Relaxed structures from a DFT study of a Si dangling bond (backed by two C and one O) near the interface of SiO2 on 3C-SiC(001)

They can include metastable forms and reference structures, such as a clean host or a free molecule. Learned potentials proposed many of the starting structures, and made any amorphous part.

A reaction's end (C78H5O73Si115, net moment 1 μB), relaxed in HSE06:
271
Lattice="11.1075 0 0 0 11.1075 0 -0.1106 0.0159 25.7535" pbc="T T T"
O 3.459 0.265 0.03
O 10.184 1.256 0.018
O 9.483 7.995 0.043
O 4.958 9.194 0.049
O 0.652 10.06 0.03
Si 0.59 4.378 0.515
Si 3.524 5.712 0.513
Si 7.91 4.887 0.577
Si 5.791 7.926 0.623
Si 8.622 9.249 0.62
Si 2.73 1.557 0.693
Si 11.003 0.108 0.848
Si 6.685 1.002 0.785
Si 9.402 2.441 0.846
Si 1.497 8.867 0.782
Si 5.174 3.358 0.856
Si 10.248 6.852 0.859
Si 4.21 10.29 0.929
C 2.087 5.064 1.581
C 4.626 6.838 1.63
C 7.216 8.566 1.691
C 1.284 0.939 1.788
C 3.838 2.523 1.846
C 10.664 3.429 1.787
C 6.491 4.299 1.756
C 8.936 5.935 1.786
C 0.417 7.759 1.835
C 9.72 10.262 1.801
C 5.521 0.045 1.903
C 8.06 1.684 1.875
C 2.885 9.443 1.888
Si 2.935 3.84 2.814
Si 5.547 5.586 2.783
Si 1.286 6.401 2.795
Si 8.049 7.25 2.817
Si 3.773 8.092 2.833
Si 8.895 0.408 2.922
Si 0.432 2.193 2.882
Si 7.267 3.017 2.917
Si 9.804 4.693 2.891
Si 10.613 8.999 2.909
Si 6.396 9.833 2.878
Si 2.083 10.742 2.94
Si 4.672 1.298 2.973
C 10.229 1.299 3.95
C 4.242 4.722 3.885
C -0.006 5.567 3.926
C 6.783 6.431 3.928
C 2.533 7.236 3.933
C 9.331 8.109 3.941
C 5.083 8.957 3.924
C 3.375 0.452 4.022
C 5.963 2.174 4
C 1.69 3.028 3.974
C 8.536 3.86 3.995
C 0.791 9.864 3.982
C 7.643 10.665 4.006
Si 5.087 3.457 5.034
Si 0.83 4.298 5.046
Si 7.654 5.154 5.035
Si 3.393 5.98 5.018
Si 10.221 6.841 5.018
Si 5.937 7.697 5.03
Si 1.669 8.546 5.02
Si 4.236 10.246 5.045
Si 11.063 0.03 5.062
Si 6.802 0.864 5.067
Si 2.527 1.744 5.073
Si 9.381 2.573 5.057
Si 8.5 9.387 5.06
C 1.241 0.882 6.146
C 8.094 1.716 6.133
C 3.814 2.595 6.139
C 10.658 3.438 6.141
C 6.37 4.303 6.119
C 2.111 5.145 6.126
C 8.941 5.998 6.124
C 4.657 6.846 6.117
C 0.389 7.7 6.108
C 7.217 8.541 6.139
C 2.946 9.401 6.121
C 9.788 10.258 6.129
C 5.514 11.11 6.138
Si 8.942 0.431 7.213
Si 4.663 1.296 7.217
Si 0.394 2.156 7.236
Si 7.231 3.009 7.197
Si 2.955 3.867 7.221
Si 9.793 4.718 7.22
Si 5.513 5.574 7.205
Si 1.246 6.426 7.203
Si 8.088 7.273 7.223
Si 3.798 8.125 7.208
Si 10.652 8.982 7.206
Si 6.375 9.83 7.223
Si 2.092 10.694 7.217
C 3.369 0.446 8.309
C 10.216 1.28 8.304
C 5.961 2.152 8.283
C 1.676 3.018 8.319
C 8.508 3.849 8.295
C 4.233 4.726 8.293
C -0.028 5.579 8.305
C 6.793 6.412 8.295
C 2.508 7.29 8.294
C 9.386 8.134 8.303
C 5.078 8.981 8.3
C 0.81 9.839 8.303
C 7.675 10.682 8.298
Si 6.83 0.867 9.361
Si 2.522 1.736 9.406
Si 9.362 2.557 9.381
Si 5.101 3.438 9.359
Si 0.818 4.301 9.402
Si 7.645 5.127 9.373
Si 3.358 6.008 9.367
Si 10.239 6.864 9.402
Si 5.94 7.695 9.373
Si 1.653 8.565 9.399
Si 8.544 9.415 9.396
Si 4.222 10.265 9.385
Si 11.059 11.109 9.406
C 5.541 0.025 10.409
C 8.939 5.983 10.426
C 4.628 6.848 10.444
C 7.259 8.536 10.426
C 1.211 0.872 10.481
C 8.109 1.689 10.485
C 3.834 2.616 10.457
C 10.634 3.411 10.46
C 6.369 4.258 10.47
C 2.088 5.193 10.484
C 0.399 7.74 10.537
C 2.917 9.415 10.489
C 9.81 10.26 10.548
Si 6.4 9.832 11.449
Si 4.709 1.31 11.49
Si 2.968 3.923 11.533
Si 9.76 4.692 11.498
Si 5.487 5.57 11.509
Si 8.106 7.247 11.515
Si 0.372 2.152 11.581
Si 7.246 2.954 11.554
Si 1.232 6.457 11.633
Si 3.777 8.117 11.55
Si 2.067 10.725 11.568
Si 8.956 0.436 11.65
Si 10.658 8.994 11.692
C 3.413 0.49 12.515
C 6.782 6.415 12.525
C 5.113 9.003 12.483
C 1.713 3.027 12.552
C 8.486 3.848 12.608
C 11.005 5.544 12.579
C 7.638 10.618 12.614
C 5.994 2.093 12.673
C 4.221 4.769 12.676
C 9.365 8.043 12.723
C 10.196 1.337 12.829
C 2.513 7.293 12.818
C 0.817 9.927 12.82
Si 5.998 7.759 13.524
Si 4.259 10.289 13.494
Si 2.686 1.826 13.586
Si 5.1 3.433 13.643
Si 0.796 4.268 13.576
Si 7.501 5.079 13.6
Si 6.643 0.624 13.714
Si 8.374 9.278 13.733
Si 9.443 2.807 13.832
Si 9.968 6.558 13.76
Si 3.629 6.143 13.884
Si 1.876 8.772 13.859
Si 0.216 0.28 13.958
O 3.875 2.627 14.412
O 10.766 3.518 14.436
O 6.294 4.282 14.412
O 8.644 5.853 14.441
O 4.889 7.038 14.41
O 7.108 8.503 14.445
O 3.192 9.545 14.416
O 5.341 11.037 14.402
O 1.569 1.069 14.466
H 1.727 4.904 14.467
H 9.226 9.785 14.798
O 7.535 0.629 15.055
O 10.873 6.589 15.087
O 8.576 2.803 15.224
O 1.187 8.591 15.305
O 3.233 5.714 15.403
O 10.689 0.071 15.455
Si 7.911 1.687 16.195
Si 0.462 7.493 16.206
Si 10.574 0.762 16.926
O 2.097 4.075 16.944
Si 2.678 5.575 16.903
O 6.594 2.073 17.033
O 0.225 2.184 16.975
H 5.942 9.585 16.952
O 1.479 6.641 17.113
O 10.478 8.164 17.145
O 9.004 1.064 17.183
Si 1.189 3.115 17.857
O 5.972 9.569 17.909
O 5.745 4.273 17.994
O 3.73 5.856 18.095
O -0.031 10.919 18.128
O 6.111 6.92 18.192
Si 6.105 2.759 18.415
O 8.272 8.329 18.406
O 2.181 2.079 18.598
Si 9.789 7.873 18.571
Si 5.24 5.653 18.651
Si 6.693 8.348 18.677
O 0.347 4.087 18.84
O 9.843 6.283 18.887
O 4.812 2.029 19.108
O 7.392 2.783 19.391
Si 10.622 10.465 19.617
Si 3.311 2.178 19.735
Si 10.563 5.098 19.725
O 10.553 8.832 19.651
O 9.123 10.988 19.897
O 5.44 5.52 20.251
O 6.47 8.573 20.266
O 3.166 3.647 20.366
O 9.471 4.144 20.441
O 0.465 0.06 20.719
Si 8.187 3.203 20.735
O 0.379 5.934 20.757
O 6.687 0.013 20.9
O 2.868 1.165 20.92
O 2.055 8.224 20.896
O 4.328 9.723 21.136
Si 8.27 0.275 21.198
Si 5.932 9.72 21.271
O 8.569 1.835 21.514
O 2.889 5.898 21.47
Si 1.541 6.777 21.465
O 7.196 4.045 21.664
Si 5.932 5.022 21.708
Si 1.606 0.554 21.756
Si 3.217 4.368 21.8
Si 3.027 9.124 21.871
O 4.704 4.228 22.393
O 8.728 10.399 22.427
O 2.172 10.346 22.485
O 6.338 6.261 22.621
O 6.357 9.455 22.819
O 1.026 1.56 22.911
O 2.15 3.828 22.855
O 1.14 7.005 23.028
O 3.47 8.176 23.105
H 4.997 1.223 23.189
O 8.237 7.803 23.36
Si 7.887 9.39 23.383
Si 1.474 2.803 23.877
Si 7.138 6.738 23.916
Si 2.39 7.365 23.994
O 2.997 6.096 24.74
O 0.414 3.587 24.826
O 7.724 5.58 24.855
O 6.092 7.367 24.95
O 8.091 9.873 24.915
O 2.473 2.375 25.059
O 1.977 8.23 25.239
H 7.072 0.236 25.445
O 5.785 2.222 25.749
O 8.525 3.561 25.734
O 10.898 5.769 25.722
O 4.352 4.506 25.75
